{"formula": "borophosphosilicate glass with three B and two P to 14 Si (modelled as Si28B6P4O75)", "case": "reaction Si-O + H2 → Si-H + H-O of one molecule with one Si-O bond, at one 1.61 Å bond picked as typical, with the attacked Si bonded to 4 O, and the leaving O to 2 Si at an angle of 137° to the bond, with the molecule beside it, before it reacts", "xc": "r2SCAN+rVV10", "remark": "the glass is a bond-switching model", "interatomic distance from the attacked Si center to the leaving-group O [Å]": 1.61, "Si(attacked)–H(attacking, from the molecule) distance [Å]": 2.92, "interatomic distance between the reacting molecule's attacking H and the migrating H [Å]": 0.74, "leaving O–transferred H separation [Å]": 2.63}
{"formula": "amorphous HfSiO4", "case": "reaction Si-O + H2O → Si-OH + H-O of one molecule with one Si-O bond, at one 1.62 Å bond picked as typical, with the attacked Si bonded to 4 O, and the leaving O to 2 Si at an angle of 140° to the bond, with the molecule beside it, before it reacts", "xc": "r2SCAN+rVV10", "remark": "a learned potential made the glass; other bonds change too", "interatomic distance from the attacked Si center to the leaving-group O [Å]": 1.61, "Si–O distance (attacked atom to the molecule's O) [Å]": 4.65, "distance between the attacking molecule's oxygen and the transferring hydrogen [Å]": 0.98, "leaving O–transferred H separation [Å]": 4.52}
{"formula": "amorphous SiO2 with one OH group per six Si atoms (Si36O75H6 model)", "case": "reaction Si-O + NH3 → Si-NH2 + H-O of one molecule with one Si-O bond, TS for attack on Si with 4 O ligands, at one bond of length 1.63 Å selected for a low transition state, leaving O attached to 2 Si at 138° relative to the bond", "xc": "r2SCAN+rVV10", "remark": "the glass is a bond-switching model", "interatomic distance from the attacked Si center to the leaving-group O [Å]": 2.47, "Si–N distance (attacked atom to the molecule's N) [Å]": 1.81, "distance between the attacking molecule's nitrogen and the transferring hydrogen [Å]": 1.13, "leaving O–transferred H separation [Å]": 1.40}
{"formula": "methylated silica glass (SiCOH) with equal numbers of methyl groups and Si atoms (simulation cell Si22C22O33H66)", "case": "reaction Si-O + HCl → Si-Cl + H-O of one molecule with one Si-O bond, after reaction at a typical Si–O bond with length 1.63 Å and Si–O–Si angle 145°, attacked Si initially having 3 O and 1 C neighbors, leaving O having 2 Si", "xc": "r2SCAN+rVV10", "remark": "the glass is a bond-switching model", "interatomic distance from the attacked Si center to the leaving-group O [Å]": 3.58, "Si–Cl distance (attacked atom to the molecule's Cl) [Å]": 2.05, "distance between the attacking molecule's chlorine and the transferring hydrogen [Å]": 3.06, "leaving O–transferred H separation [Å]": 0.97}
{"formula": "organosilicate glass (SiCOH) with CH3/Si = 2/3 (Si27C18O45H54 model)", "case": "reaction Si-O + H2 → Si-H + H-O of one molecule with one Si-O bond, at one 1.63 Å bond picked for a low product, with the attacked Si bonded to 3 O and 1 C, and the leaving O to 2 Si at an angle of 140° to the bond, in the product", "xc": "r2SCAN+rVV10", "remark": "the glass is a bond-switching model", "interatomic distance from the attacked Si center to the leaving-group O [Å]": 3.90, "Si(attacked)–H(attacking, from the molecule) distance [Å]": 1.48, "interatomic distance between the reacting molecule's attacking H and the migrating H [Å]": 2.84, "leaving O–transferred H separation [Å]": 0.97}
{"formula": "FSG (SiOF) with 7 at.% F (modeled as Si36F8O68)", "case": "reaction Si-O + H2 → Si-H + H-O of one molecule with one Si-O bond, at one 1.62 Å bond picked for a low transition state, with the attacked Si bonded to 1 F and 3 O, and the leaving O to 2 Si at an angle of 122° to the bond, with the molecule beside it, before it reacts", "xc": "r2SCAN+rVV10", "remark": "the glass is a bond-switching model", "interatomic distance from the attacked Si center to the leaving-group O [Å]": 1.62, "Si(attacked)–H(attacking, from the molecule) distance [Å]": 3.81, "interatomic distance between the reacting molecule's attacking H and the migrating H [Å]": 0.74, "leaving O–transferred H separation [Å]": 3.55}
{"formula": "organosilicate glass (SiCOH) with 25% of the bridging O atoms replaced by CH2 (Si32C16O48H32 supercell)", "case": "reaction Si-O + H2O → Si-OH + H-O of one molecule with one Si-O bond, single representative site, Si-O length 1.64 Å, attacked Si coordination 2 O + 2 C, leaving O coordination 2 Si, Si-O-Si angle 131 deg, intact molecule beside the bond", "xc": "r2SCAN+rVV10", "remark": "the glass is a bond-switching model", "interatomic distance from the attacked Si center to the leaving-group O [Å]": 1.64, "Si–O distance (attacked atom to the molecule's O) [Å]": 5.32, "distance between the attacking molecule's oxygen and the transferring hydrogen [Å]": 0.97, "leaving O–transferred H separation [Å]": 5.92}
{"formula": "amorphous Si2N2O network", "case": "reaction Si-O + NH3 → Si-NH2 + H-O of one molecule with one Si-O bond, final state, one site selected for a low TS, site geometry: d(Si–O) = 1.63 Å, ∠Si–O–Si = 122°, neighbors: 3 O + 1 N (attacked Si), 2 Si (leaving O)", "xc": "r2SCAN+rVV10", "remark": "a learned potential made the glass; the attacked bond doesn't fully break", "interatomic distance from the attacked Si center to the leaving-group O [Å]": 1.96, "Si–N distance (attacked atom to the molecule's N) [Å]": 1.71, "distance between the attacking molecule's nitrogen and the transferring hydrogen [Å]": 2.37, "leaving O–transferred H separation [Å]": 0.98}
{"formula": "amorphous SiO2", "case": "reaction Si-O + HCl → Si-Cl + H-O of one molecule with one Si-O bond, at one 1.62 Å bond picked for a low transition state, with the attacked Si bonded to 4 O, and the leaving O to 2 Si at an angle of 128° to the bond, at the transition state", "xc": "r2SCAN+rVV10", "remark": "a learned potential made the glass; the highest of 2 saddles; a higher saddle may lie on the way", "interatomic distance from the attacked Si center to the leaving-group O [Å]": 2.37, "Si–Cl distance (attacked atom to the molecule's Cl) [Å]": 2.10, "distance between the attacking molecule's chlorine and the transferring hydrogen [Å]": 2.52, "leaving O–transferred H separation [Å]": 0.98}
{"formula": "amorphous Si44O66 (SiOₓ, x = 1.5)", "case": "reaction Si-O + H2O → Si-OH + H-O of one molecule with one Si-O bond, initial state with the molecule next to one representative site: d(Si–O) = 1.6 Å, ∠Si–O–Si = 156°, attacked Si neighbors 4 O, leaving O neighbors 2 Si", "xc": "r2SCAN+rVV10", "remark": "the glass is a bond-switching model", "interatomic distance from the attacked Si center to the leaving-group O [Å]": 1.63, "Si–O distance (attacked atom to the molecule's O) [Å]": 2.04, "distance between the attacking molecule's oxygen and the transferring hydrogen [Å]": 0.98, "leaving O–transferred H separation [Å]": 2.36}
{"formula": "B-doped silica glass with B/Si = 4/15 (simulated as Si30B8O72)", "case": "reaction Si-O + HF → Si-F + H-O of one molecule with one Si-O bond, product of attack on Si with 4 O ligands, at one bond of length 1.63 Å selected for a low TS, leaving O attached to 2 Si at 133° relative to the bond", "xc": "r2SCAN+rVV10", "remark": "the glass is a bond-switching model", "interatomic distance from the attacked Si center to the leaving-group O [Å]": 3.65, "Si–F distance (attacked atom to the molecule's F) [Å]": 1.61, "distance between the attacking molecule's fluorine and the transferring hydrogen [Å]": 1.61, "leaving O–transferred H separation [Å]": 0.96}
{"formula": "amorphous Na2Si2O5 network", "case": "reaction Si-O + H2O → Si-OH + H-O of one molecule with one Si-O bond, at one 1.63 Å bond picked as typical, with the attacked Si bonded to 4 O, and the leaving O to 2 Si and 1 Na at angles of 117° and 122° to the bond, with the molecule beside it, before it reacts", "xc": "r2SCAN+rVV10", "remark": "a learned potential made the glass; other bonds change too", "interatomic distance from the attacked Si center to the leaving-group O [Å]": 1.63, "Si–O distance (attacked atom to the molecule's O) [Å]": 3.76, "distance between the attacking molecule's oxygen and the transferring hydrogen [Å]": 0.98, "leaving O–transferred H separation [Å]": 4.22}
{"formula": "amorphous Al2SiO5 network", "case": "reaction Si-O + HF → Si-F + H-O of one molecule with one Si-O bond, in the product formed at one bond taken as typical, 1.64 Å long, attacked Si 4-fold coordinated by O, leaving O attached to 1 Si and 1 Al at 129° from the bond", "xc": "r2SCAN+rVV10", "remark": "a learned potential made the glass; the molecule splits at another bond first", "interatomic distance from the attacked Si center to the leaving-group O [Å]": 2.53, "Si–F distance (attacked atom to the molecule's F) [Å]": 1.63, "distance between the attacking molecule's fluorine and the transferring hydrogen [Å]": 1.87, "leaving O–transferred H separation [Å]": 0.97}
{"formula": "amorphous Zn2SiO4 network", "case": "reaction Si-O + H2O → Si-OH + H-O of one molecule with one Si-O bond, at one 1.62 Å bond picked as typical, with the attacked Si bonded to 4 O, and the leaving O to 1 Si and 2 Zn at angles of 120° and 141° to the bond, with the molecule beside it, before it reacts", "xc": "r2SCAN+rVV10", "remark": "a learned potential made the glass; other bonds change too", "interatomic distance from the attacked Si center to the leaving-group O [Å]": 1.63, "Si–O distance (attacked atom to the molecule's O) [Å]": 2.93, "distance between the attacking molecule's oxygen and the transferring hydrogen [Å]": 0.98, "leaving O–transferred H separation [Å]": 2.31}
{"formula": "amorphous MgSiO3 network", "case": "reaction Si-O + H2O → Si-OH + H-O of one molecule with one Si-O bond, at one 1.55 Å bond picked for a low transition state, with the attacked Si bonded to 4 O, and the leaving O to 1 Si and 1 Mg at an angle of 151° to the bond, in the product", "xc": "r2SCAN+rVV10", "remark": "a learned potential made the glass; other bonds change too; the attacked bond doesn't fully break", "interatomic distance from the attacked Si center to the leaving-group O [Å]": 1.70, "Si–O distance (attacked atom to the molecule's O) [Å]": 1.78, "distance between the attacking molecule's oxygen and the transferring hydrogen [Å]": 2.63, "leaving O–transferred H separation [Å]": 0.98}
{"formula": "amorphous SiOCN with 11% H (modelled as Si40O40N18C10H14)", "case": "reaction Si-O + H2O → Si-OH + H-O of one molecule with one Si-O bond, at one 1.65 Å bond picked for a low transition state, with the attacked Si bonded to 2 O and 2 N, and the leaving O to 2 Si at an angle of 134° to the bond, with the molecule beside it, before it reacts", "xc": "r2SCAN+rVV10", "remark": "the glass is a bond-switching model", "interatomic distance from the attacked Si center to the leaving-group O [Å]": 1.65, "Si–O distance (attacked atom to the molecule's O) [Å]": 3.65, "distance between the attacking molecule's oxygen and the transferring hydrogen [Å]": 0.97, "leaving O–transferred H separation [Å]": 2.55}